formula & space group & system & theory & remark & result \\
\hline
LaCoGe3 & I4mm & Ga substituting for Ge (5-fold site), 1 in 15 & SG4 & - & density of states within about 0.4 eV of the Fermi level 0.396 states/eV per atom \\
6R-TaS2 & R3m & Nb substituting for Ta (site 2 of 2), 12.5% Nb & rVV10 & doubtful: the cells may differ in a second way, such as a distortion that only some of them made, so their differences needn't come from the stated change & density of states within about 0.4 eV of the Fermi level 0.533 states/eV per atom \\
AgPd2RhMg4 & R-3m, rhombohedral & - & revTPSS & - & density of states within about 0.4 eV of the Fermi level 0.400 states/eV per atom \\
Nb2Ti3CN4 & I4mm, tetragonal & neutral missing N atom (site 2 of 4), 50-site supercell & r²SCAN+D3(BJ) & - & density of states within about 0.4 eV of the Fermi level 0.386 states/eV per atom \\
Ni6FeCo2 & P-1, triclinic & - & SOGGA11 & - & density of states within about 0.4 eV of the Fermi level 1.273 states/eV per atom; spin polarisation near the Fermi level -51.59 %; largest spin moment on one atom 2.509 μB \\
CoHfAs & Pnma, orthorhombic & neutral interstitial H, 24-site supercell & BEEF-vdW & - & density of states within about 0.4 eV of the Fermi level 0.486 states/eV per atom \\
Ni2PtFe3 & Pmma, orthorhombic & - & hybrid DFT (HSE06) & - & density of states within about 0.4 eV of the Fermi level 0.436 states/eV per atom; spin polarisation near the Fermi level -48.10 %; largest spin moment on one atom 3.379 μB \\
C15 TiCo2 & Fd-3m & Be substituting for Co, 1 in 16 & TASK & - & density of states within about 0.4 eV of the Fermi level 1.231 states/eV per atom \\
NbZr2HfN4 & R-3m, rhombohedral & - & DFT (r2SCAN) & - & density of states within about 0.4 eV of the Fermi level 0.341 states/eV per atom \\
Ag4ScLuO8 & I-4, tetragonal & - & DFT (PBEsol) & - & density of states within about 0.4 eV of the Fermi level 0.514 states/eV per atom; energy of mixing from ScAg2O4 and LuAg2O4 in the I41/a structure 1.491 meV/atom \\
Hf3Ta4NbC8 & Cm & P substituting for C (site 2 of 8), 1 in 24 & BEEF-vdW & - & density of states within about 0.4 eV of the Fermi level 0.290 states/eV per atom \\
Al6PdGe2 & P31m, trigonal & neutral missing Ge atom, 27-site supercell & MN15-L & - & density of states within about 0.4 eV of the Fermi level 0.268 states/eV per atom \\
Fe2TlS2 & I4/mmm & neutral S-on-Tl antisite, 25-atom cell & hybrid DFT (HSE06) & - & density of states within about 0.4 eV of the Fermi level 0.204 states/eV per atom \\
PtNi6AgAl8 & Cmmm & neutral Ni vacancy (site 3 of 3), 32-atom cell & DFT (PBEsol) & - & density of states within about 0.4 eV of the Fermi level 0.374 states/eV per atom \\
AuZr3 & P4/mmm, tetragonal & Li atom occupying an Au lattice site, site fraction 1/8 & WC & - & density of states within about 0.4 eV of the Fermi level 0.879 states/eV per atom \\
Al8Zr3Y & P3m1, trigonal & neutral Zr-on-Al antisite defect (site 1 of 4), 36-site supercell & r²SCAN+SOC & - & density of states within about 0.4 eV of the Fermi level 0.451 states/eV per atom \\